Q: What does DFT-PBEsol give for TaV4Zr (space group Pmma) (2:2 superlattice)?
A: The average distance between Zr and its 16 nearest neighbours is 3.023 angstrom.